Computed values

| Compound | Symmetry | System | Theory | Mean atomic volume [Å3/atom] |
|---|---|---|---|---|
| CGe$_7$Si$_6$ | R3m | under 12 GPa pressure | DFT-PBEsol | 17.7 |